First-principles data

Q: What does B2GP-PLYP-D3(BJ)//ωB97X-D3(BJ) give for the gas-phase ion-pair formation e⁻ + CoCp(C2Me2) → CoCp⁻ + MeC≡CMe⁺ + e⁻ (C2Me2: 2-butyne) (remark: not checked against measurements; a ground state's spin is unsure; spin-contaminated; a structure keeps a stray imaginary mode)?
A: The thermodynamic threshold (T = 0 K) is 10.18 eV.

Q: What does r²SCAN-D4//ωB97X-D3(BJ) give for the gas-phase dissociative electron attachment e⁻ + Ni(OH)(dmap) → Ni(dmap)⁻ + OH (dmap: 1-dimethylamino-2-propoxo) (remark: not checked against measurements; a ground state's spin is unsure)?
A: The thermodynamic threshold (T = 0 K) is 3.84 eV.

Q: What does CCSD(T)//ωB97X-D3(BJ) give for the gas-phase DI channel e⁻ + HfCl₃(OAc) → 2e⁻ + HfCl₂(OAc)⁺ + Cl (remark: not checked against measurements)?
A: The thermodynamic threshold (T = 0 K) is 11.57 eV.

Q: What does PBE0-D3(BJ)//ωB97X-D3(BJ) give for the gas-phase dissociative ionization e⁻ + Co(vtms)(CO)2(NO) → Co(CO)2(NO)⁺ + SiMe3(vinyl) + 2 e⁻ (vtms: vinyltrimethylsilane) (remark: not checked against measurements)?
A: The thermodynamic threshold (T = 0 K) is 8.72 eV.

Task: estimate the CCSD(T)//ωB97X-D3(BJ) result for the WBr₅ + Br⁺ + 2e⁻ channel in the electron ionization of gas-phase WBr₆ (remark: not checked against measurements; some of this molecule's thresholds have a large triples correction; includes a large, rough spin-orbit shift).
Answer: thermodynamic threshold (T = 0 K) 12.96 eV

Task: estimate the CCSD(T)//ωB97X-D3(BJ) result for the gas-phase dissociative ionization e⁻ + BH(iPr)2 → B(iPr)2 + H⁺ + 2 e⁻ (remark: not checked against measurements).
Answer: thermodynamic threshold (T = 0 K) 18.03 eV

Q: What does CCSD(T)//ωB97X-D3(BJ) give for dissociative electron attachment to gas-phase MoCl₅(OH) yielding MoCl₄(OH)⁻ + Cl (remark: not checked against measurements; a large triples correction)?
A: The thermodynamic threshold (T = 0 K) is -2.72 eV.

Q: What does PBE0-D3(BJ)//ωB97X-D3(BJ) give for the gas-phase dissociative ionization e⁻ + TiCl3(hfac) → TiCl2(hfac)⁺ + Cl + 2 e⁻ (hfac: hexafluoroacetylacetonato) (remark: not checked against measurements)?
A: The thermodynamic threshold (T = 0 K) is 10.81 eV.

Task: estimate the CCSD(T)//ωB97X-D3(BJ) result for the gas-phase dissociative electron attachment e⁻ + InBr3(NHMe2) → InBr2(NHMe2) + Br⁻ (remark: not checked against measurements).
Answer: thermodynamic threshold (T = 0 K) 0.28 eV

Q: What does CCSD(T)//ωB97X-D3(BJ) give for gas-phase PH₃⁺ formation via e⁻ + NbF₅(PH₃) → NbF₅ + PH₃⁺ + 2e⁻ (remark: not checked against measurements)?
A: The thermodynamic threshold (T = 0 K) is 10.33 eV.

Task: estimate the B2GP-PLYP-D3(BJ)//ωB97X-D3(BJ) result for the gas-phase dissociative ionization e⁻ + ScEt2(OH) → ScEt(OH)⁺ + C2H5 + 2 e⁻ (remark: not checked against measurements).
Answer: thermodynamic threshold (T = 0 K) 8.43 eV

Q: What does PBE0-D3(BJ)//ωB97X-D3(BJ) give for the gas-phase dissociative ionization e⁻ + Zr(OMe)4(OMe2) → Zr(OMe)4⁺ + Me2O + 2 e⁻ (remark: not checked against measurements)?
A: The thermodynamic threshold (T = 0 K) is 9.19 eV.

Task: estimate the CCSD(T)//ωB97X-D3(BJ) result for the gas-phase dissociative electron attachment e⁻ + LaCl3(SMe2) → LaCl2(SMe2)⁻ + Cl (remark: not checked against measurements; a ground state's spin is unsure).
Answer: thermodynamic threshold (T = 0 K) 4.64 eV

Q: What does r²SCAN-D4//ωB97X-D3(BJ) give for the gas-phase dissociative electron attachment e⁻ + MnEt(CO)4 → MnEt(CO)3⁻ + CO (remark: not checked against measurements; the double hybrid and the other functionals disagree)?
A: The thermodynamic threshold (T = 0 K) is -0.11 eV.

Task: estimate the PBE0-D3(BJ)//ωB97X-D3(BJ) result for the gas-phase dissociative electron attachment e⁻ + YCp2Br → YCp2⁻ + Br (remark: not checked against measurements).
Answer: thermodynamic threshold (T = 0 K) 4.49 eV

Task: estimate the ωB97M-V//ωB97X-D3(BJ) result for the gas-phase ion-pair formation e⁻ + TeH(NHtBu) → Te(NHtBu)⁺ + H⁻ + e⁻ (remark: not checked against measurements; a ground state's spin is unsure; spin-contaminated).
Answer: thermodynamic threshold (T = 0 K) 9.29 eV

Q: What does r²SCAN-D4//ωB97X-D3(BJ) give for gas-phase DEA of TiCl₃(Me-amd) giving the TiCl₃⁻ anion and a neutral Me-amd radical (Me-amd: N,N'-dimethylacetamidinato) (remark: not checked against measurements)?
A: The thermodynamic threshold (T = 0 K) is 1.80 eV.

Task: estimate the CCSD(T)//ωB97X-D3(BJ) result for the gas-phase dissociative electron attachment e⁻ + Hf(vinyl)4 → Hf(vinyl)3 + C2H3⁻ (remark: not checked against measurements).
Answer: thermodynamic threshold (T = 0 K) 3.04 eV

Q: What does CCSD(T)//ωB97X-D3(BJ) give for the gas-phase dissociative electron attachment e⁻ + GeCl2(OiPr) → GeCl2⁻ + OiPr (remark: not checked against measurements)?
A: The thermodynamic threshold (T = 0 K) is 0.44 eV.

Q: What does CCSD(T)//ωB97X-D3(BJ) give for the gas-phase dissociative electron attachment e⁻ + GeCl2(SMe2) → GeCl(SMe2) + Cl⁻ (remark: not checked against measurements)?
A: The thermodynamic threshold (T = 0 K) is 0.47 eV.

Task: estimate the B2GP-PLYP-D3(BJ)//ωB97X-D3(BJ) result for the gas-phase dissociative electron attachment e⁻ + TiCl3(hfac) → TiCl3⁻ + hfac (hfac: hexafluoroacetylacetonato) (remark: not checked against measurements).
Answer: thermodynamic threshold (T = 0 K) 2.13 eV

Q: What does B2GP-PLYP-D3(BJ)//ωB97X-D3(BJ) give for the gas-phase dissociative electron attachment e⁻ + NbCl5(NMe3) → NbCl4(NMe3)⁻ + Cl (remark: not checked against measurements)?
A: The thermodynamic threshold (T = 0 K) is 0.73 eV.

Q: What does ωB97M-V//ωB97X-D3(BJ) give for the gas-phase dissociative electron attachment e⁻ + AsMe2(OSiMe3) → AsMe2 + OSiMe3⁻ (remark: not checked against measurements)?
A: The thermodynamic threshold (T = 0 K) is 0.84 eV.

Task: estimate the B2GP-PLYP-D3(BJ)//ωB97X-D3(BJ) result for the gas-phase dissociative electron attachment e⁻ + GeH3(hmds) → GeH2(hmds)⁻ + H (hmds: bis(trimethylsilyl)amido) (remark: not checked against measurements).
Answer: thermodynamic threshold (T = 0 K) 1.52 eV